compound  space group  case  functional  direction-averaged hole mass m_h (harmonic mean) [m0]
Y2ScInN4  P2/m  -0.8% biaxial strain in the (001) plane  DFT (r2SCAN)  0.473